Calculated properties

At the harmonic transition-state theory on RPBE//rev-vdW-DF2 level, Si₃H₈* dissociating to SiH₃SiH₂SiH₂* + H* on Co/Si-terminated CoSi(100) at 0.6 iPr-dad/nm² (1.56 nm² cell, iPr-dad: 1,4-diisopropyl-1,4-diazabutadiene) (remark: an adsorbate has partly split; an adsorbed state may be short-lived; it may split as it lands) shows a base-10 logarithm of the forward reaction rate constant in s⁻¹ at 200 °C of 13.0, a base-10 logarithm of the forward reaction rate constant in s⁻¹ at 300 °C of 13.1 and a base-10 logarithm of the forward reaction rate constant in s⁻¹ at 400 °C of 13.1. According to optB88-vdW//rev-vdW-DF2, the reaction NiCp(NO)* → Ni(NO)* + (Cp)* on Al/Ni-terminated NiAl(110) precovered with 3.0 (Cp) per nm² (supercell area of 1.64 nm²) (remark: the same calculation in rev-vdW-DF2 missed its lab check on clean surfaces' barriers; a lower path may have been missed; only an estimate, as no saddle converged) has an energy barrier for the surface reaction from the adsorbed initial state of 2.17 eV and an ETS − E(gas-phase reactant) of 0.24 eV. At the HSE06 level, Al on B's site next to O on N's site in h-BN (P63/mmc) (at the measured lattice, charge 0, spin 1/2, about Cs symmetry, nucleus: Al with 3 N at 1.78 to 2.26 Å and 1 O at 1.88 Å, part of the defect, 2.34 Å from the atom with the most spin) (remark: the isotropic part lacks core polarization) shows a smallest-magnitude principal value of the ²⁷Al hyperfine tensor of 478 MHz, an intermediate-magnitude principal value of the ²⁷Al hyperfine tensor of 482 MHz and a largest-magnitude principal value of the ²⁷Al hyperfine tensor of 573 MHz. According to r2SCAN, a Si–Sc defect pair (Si_{Hf}–Sc_{Hf}) in m-hafnium oxide (charge -2, C1 symmetry, atom: the defect's Si, with 3 O as neighbours) has a largest wavenumber from the one-atom partial Hessian (rest of the lattice frozen) of 574 1/cm, a second-highest vibrational wavenumber from the single-atom partial Hessian (all other atoms frozen) of 525 1/cm and a lowest vibrational wavenumber from the single-atom partial Hessian (all other atoms frozen) of 443 1/cm. At the LC-ωPBE-D3(BJ)/SMD//B3LYP-D4 level, the aqueous cleavage of the Si-O bond of Si(OH)2-O in the ring Si(OH)2O(SiH2O) (a cluster model of strained SiO2) by HF with HCl (3 further explicit waters, etchant at 1 mol/L, its parts already together, associative path) (remark: this method missed its lab check; a structure keeps a stray imaginary mode) shows a ΔG(INT) vs. separated reactants (adduct, 25 °C) of -18.2 kJ/mol. At the TASK on r2SCAN geometries level, InAlP2 (P-4m2) with Mg on 12.5% of the In sites (1.4×10²¹ cm⁻³) (ordered alloy, periodic array of neutral dopants, at the undoped r2SCAN lattice, no spin-orbit coupling) (remark: not checked against measurements) shows an impurity potential seen by holes 0.21 eV from EV at a crystal momentum transfer of 0.78 Å⁻¹ (rms matrix element × V_cell) of 34 eV Å³. At the HSE06 on r2SCAN geometries level, an O atom (bonded to 4 Zn; 3.88 Å from the defect) at an O vacancy (charge +2; the missing O was bonded to 4 Zn; nearest metals Zn at 2.3 Å, Zn at 2.4 Å, Zn at 2.6 Å, Zn at 3.3 Å and Zn at 3.4 Å) in amorphous Ga-Zn-O with Ga:Zn = 1:5 (remark: such values missed their lab check; a learned potential made the glass) shows a ¹⁷O NMR quadrupolar coupling parameter C_Q of -3.07 MHz. According to harmonic transition-state theory on optB88-vdW//rev-vdW-DF2, the reaction CH2N* → CH2* + N* on Ni/Si-terminated NiSi(010) (axes b < a < c) (remark: the same calculation in rev-vdW-DF2 missed its lab check on barriers) has a base-10 logarithm of the forward reaction rate constant in s⁻¹ at 200 °C of 0.9, a base-10 logarithm of the forward reaction rate constant in s⁻¹ at 300 °C of 3.1, a base-10 logarithm of the forward reaction rate constant in s⁻¹ at 400 °C of 4.7 and a log10 of the reverse rate constant in s⁻¹ at 300 °C, per site at unit coverages of -5.6. At the r2SCAN+rVV10//rev-vdW-DF2 level, the step in which adsorbed NH₃ and adsorbed F react to give adsorbed NH₂ and adsorbed HF on Al/Ru-terminated RuAl(110) (remark: not checked against measurements; the slab's lower magnetic state isn't used) shows a ΔE of reaction with adsorbates at infinite separation of 1.01 eV. According to ωB97X-D3(BJ), the encounter complex of RhF₆ and CH₃CH(CH₃)OH in the gas-phase protolysis yielding Rh(CH₃CH(CH₃)O)F₅ and HF (on the quartet potential energy surface) has a H–F distance (bond formed in the reaction) of 1.13 Å and a hydrogen-fluorine bond order from Mayer analysis for the bond that the reaction forms of 0.52. At the HSE06 ΔSCF on r2SCAN geometries level, a hydroxyl's O at an O vacancy holding two H (charge +2) in amorphous In-Zn-O with In:Zn = 1:2 (remark: a learned potential made the glass; without the cell's charged background, about 0.2 eV higher per unit of positive charge) shows a site-averaged O 1s CLS (7 sites, site BE minus mean O BE in the defect-free film) of 1.49 eV, a lowest O 1s core-level shift among 7 sites, relative to the mean O 1s binding energy of the defect-free film of 0.87 eV and a ΔBE(O 1s) relative to the O mean in the defect-free film (max of 7 sites) of 1.99 eV. At the HSE06-D3(BJ)//r2SCAN+rVV10 level, the reaction Fe(CH3)2* + F* → Fe vacancy + FeF(CH3)2(g) at a top Fe atom (originally bonded to 5 F) on five-coordinate site of FeF₃(011̄2) (1.33 nm² supercell) (remark: not checked against measurements; a state may be metastable; its electronic state is in doubt) shows an etch product desorption energy of 3.10 eV. According to r2SCAN-D4/SMD//B3LYP-D4, the aqueous cleavage of the Si-O bond of SiF-O at a corner of the cube Si8O12, whose other corners bear H (a cluster model of SiO2) by acid hydrolysis with H3O⁺ (3 further explicit waters, etchant at 1 mol/L, associative path) (remark: this method missed its lab check; probably too high, as the hydronium must stay beside the bond) has a Gibbs energy change ΔG for forming the prereaction complex from the separated reactants at 25 °C of 39.9 kJ/mol, a ΔG of TS1 for Si-O bond formation at 25 °C with respect to the separate reactants of 102.3 kJ/mol, a ΔG(INT) vs. separated reactants (adduct, 25 °C) of 96.8 kJ/mol, a ΔG(separated reactants → TS2) for Si–O bond cleavage with 2 transfers of H at 25 °C of 100.0 kJ/mol and a ΔGPC relative to isolated reactants (T = 25 °C) of 39.5 kJ/mol. At the LDA level, a single GaSe-type AlS layer on a single HfS₂ layer in parallel orientation and AbC AbbA registry (site letters run upward, cations lowercase and anions uppercase, layers constrained to equal in-plane lattice constants) (remark: not checked against measurements) shows a VBM relative to the vacuum level above of -6.227 eV and a conduction band minimum relative to the top vacuum level of -5.376 eV. At the r2SCAN-D4//ωB97X-D3(BJ) level, the gas-phase oxidative addition of HF to Rh(CH₂CHCH₂)(CO)₂ to form RhH(CH₂CHCH₂)F(CO)₂ (remark: the same calculation in ωB97M-V missed its lab check on transition metals' reaction enthalpies; the path may end in a higher isomer of the product) shows a ΔH of reaction at 298 K of 30.4 kJ/mol. At the HSE06 level, Ta on Hf's site next to Y on Zr's site in HfZrO4 (Pc) (polar orthorhombic phase, Hf and Zr in alternate (001) planes, charge +1, spin 1/2, about C1 symmetry, nucleus: Zr with 7 O at 1.98 to 2.32 Å, 3.1 Å from the atom with the most spin) (remark: a lower, rearranged state exists; the isotropic part is numerically unsure by about 3 MHz; the isotropic part lacks core polarization) shows an a_iso(⁹¹Zr) of 3.13 MHz. At the HSE06 on r2SCAN geometries level, an O atom (bonded to 3 Ga; 2.36 Å from the defect) at an O vacancy (charge 0; the missing O was bonded to 4 Ga; nearest metals Ga at 1.5 Å, Ga at 2.0 Å, Ga at 2.3 Å, Ga at 2.4 Å and Ga at 3.3 Å) in amorphous In-Ga-O with In:Ga = 1:5 (remark: such values missed their lab check; a learned potential made the glass) shows a ¹⁷O NMR quadrupolar coupling parameter C_Q of 6.44 MHz. According to PBEsol ΔSCF on r2SCAN+rVV10 geometries, a surface Co atom (bonded to 9 Co, and to O of the adsorbate; 0.1 Å above the adsorbate-free surface's top heavy atom; one of 3 alike) beside intact adsorbed OH on bare Co(0001) (coverage 1.19 per nm²) (remark: about the mean of a spin-split line) has a Co 2p3/2 relative binding energy (substrate line set to zero) of -0.16 eV. At the HSE06 on r2SCAN geometries level, an O atom (of a hydroxyl; neighbours Ga at 1.82 Å (which has 4 O), In at 2.20 Å (4 O); H at 0.979 Å; 0.98 Å from the defect) at interstitial H (charge -1; as a hydroxyl; nearest metals Ga at 2.4 Å, In at 2.8 Å, In at 3.0 Å, In at 3.2 Å and Ga at 3.2 Å) in amorphous InGaZnO_x (In/Ga/Zn molar ratio 3/2/1) (remark: such values missed their lab check; a learned potential made the glass; it may ionize in a larger cell; metals trap two of the electrons, and in HSE06 such forms are almost never as stable as charge +1; includes a lasting rearrangement of the glass; the sign means little, as η is near 1) shows a ¹⁷O NMR quadrupolar coupling parameter C_Q of 7.03 MHz and an asymmetry parameter η of the electric field gradient tensor of 0.95. At the r2SCAN-D4//ωB97X-D3(BJ) level, the gas-phase dissociative electron attachment e⁻ + Zr(OMe)4(NCMe) → Zr(OMe)4⁻ + MeCN (NCMe: acetonitrile) (remark: not checked against measurements) shows a minimum energy thermochemically required for the reaction at 0 K of 0.66 eV. According to TASK, H_i near the a-HfO₂/1L-WSe₂ interface (depth 0.3 Å in 1L-WSe₂ (from interface 2), 1 O neighbours at q = +1, 1 Se neighbours at q = -1) (remark: one site in one model; shallow levels aren't counted; includes a wider rearrangement of the stack; the defect moves or rebonds away from this site; its depth differs with its charge) has an energetically favored charge state across the whole bandgap of monolayer (ML) WSe₂ of 1 e. According to harmonic transition-state theory on optB88-vdW//rev-vdW-DF2, the dissociation of adsorbed SiH₃N(CH₃)₂ into adsorbed SiH₂N(CH₃)₂ and adsorbed H on the Si-terminated (011) surface of IrSi (b < a < c setting) precovered with 7.6 Cl per nm² (supercell area of 1.57 nm²) (remark: the same calculation in rev-vdW-DF2 missed its lab check on clean surfaces' barriers; it may split as it lands; the layer rearranges into a higher form than its reference, and a lower one may exist; may be too fast, as any rise to the separated fragments isn't counted) has a base-10 logarithm of the forward reaction rate constant in s⁻¹ at 200 °C of 2.5, a base-10 logarithm of the forward reaction rate constant in s⁻¹ at 300 °C of 3.7 and a base-10 logarithm of the forward reaction rate constant in s⁻¹ at 400 °C of 4.5. According to RPBE on r2SCAN geometries, a Pd interstitial defect (Pdᵢ) in Ti (titanium) (P6₃/mmc, #194) (remark: not checked against measurements) has a dissolution energy of Pd, referenced to bulk Pd of 1.33 eV. At the rev-vdW-DF2//r2SCAN+rVV10 level, the reaction SH* → S* + H* (decomposition of an adsorbed fragment; the group's H moves to a surface As atom that is three or more bonds from its site, and its S atom bonds to a surface Al atom that is two bonds from its site) at two bonded surface atoms (Al-SH and As-H) on AlAs(110), otherwise clean (cell area 1.36 nm²) (remark: not checked against measurements) shows a reaction energy (to the product, at the best site found) of 0.50 eV. At the HSE06 level, a Cd–Cd defect pair (Cd_{Ga}–Cd_{Ga}) in GaN (gallium nitride) (charge -1, spin 1/2, about Cs symmetry, nucleus: Ga with 4 N at 1.92 to 1.96 Å, 4.59 Å from the atom with the most spin, mean of 2 alike) shows a CQ(⁶⁹Ga) of -8.49 MHz, a ηQ of 0.30, a Voronoi atomic spin population ρ of 0.000 electrons, an atomic s spin population ρs (PAW sphere) of -0.001 electrons and an atomic d spin population ρd (PAW sphere) of 0.002 electrons. According to optB86b-vdW on r2SCAN geometries, Co diffusion by exchange with a vacancy in TiSi₂ (titanium disilicide) (Cmcm, #63) (substituting for Si, with an Si vacancy partner, cell setting a < c < b) (remark: not checked against measurements) has a solute–vacancy binding energy (positive = attractive) of -0.17 eV. At the DD-PBE0 level, interstitial H in amorphous In-W-Zn oxide (In:W:Zn = 3:1:2) (remark: a learned potential made the glass; not checked against measurements) shows a standard deviation across sites of the energy of a hydroxyl next to two trapped electrons relative to the hydride in charge state -1 of 0.41 eV. At the HSE06-D3(BJ)//r2SCAN+rVV10 level, the reaction O-H* + SiH(NMe2)3 → O-SiH(NMe2)2* + HNMe2 (first ligand exchange) on α-Al₂O₃(0001) with a hydroxylated surface: terminal OH 5.1 nm⁻², bridging OH 5.1 nm⁻² (1.37 nm² supercell) (remark: not checked against measurements) shows a precursor-state adsorption energy before reaction (negative = bound) of -1.09 eV, an energy of the separated products relative to the separated reactants of -1.23 eV, a reaction energy ΔE, separated reactants → separated products, at the most favorable site found of -1.34 eV, an E_rxn with the gaseous product still adsorbed, relative to the separated reactants of -1.62 eV and an energy needed to release the adsorbed product into the gas phase of 0.39 eV. At the G0W0@ωB97X-D3(BJ)//ωB97X-D3(BJ) level, gaseous Rh(N2) (name: (dinitrogen)rhodium) (remark: not checked against measurements) shows a binding energy of occupied level 7 counted down from the HOMO, degenerate levels counted once of 15.5 eV, a binding energy of occupied level 8 counted down from the HOMO, degenerate levels counted once of 16.1 eV, a binding energy of occupied level 9 counted down from the HOMO, degenerate levels counted once of 19.4 eV and a binding energy of occupied level 10 counted down from the HOMO, degenerate levels counted once of 34.1 eV. At the r2SCAN level, anatase TiO₂ (I41/amd) with Sb/(Sb+Ti) = 3.12% (9.1×10²⁰ cm⁻³) (periodically repeated neutral dopants, lattice constants fixed at the undoped r2SCAN values, no SOC) (remark: the same calculation in HSE06 missed its lab check) shows a theoretical energy gap change due to doping, between the band edges of host character of 0.110 eV. According to r2SCAN, an O atom (bonded to 3 Ga; 3.68 Å from the defect) at interstitial H (charge +1; as a hydroxyl; nearest metals Zn at 2.4 Å, Ga at 2.6 Å, In at 2.7 Å, Ga at 2.9 Å and Ga at 3.3 Å) in amorphous In-Ga-Zn oxide (In:Ga:Zn = 1:4:1) (remark: such values missed their lab check; a learned potential made the glass) has a ¹⁷O NMR quadrupolar coupling parameter C_Q of 5.82 MHz and an asymmetry parameter η of the electric field gradient tensor of 0.45. At the ωB97M-V//ωB97X-D3(BJ) level, the gas-phase ion-pair formation e⁻ + Sc(OEt)3 → Sc(OEt)2⁺ + OEt⁻ + e⁻ (remark: not checked against measurements) shows a minimum energy thermochemically required for the reaction at 0 K of 8.86 eV.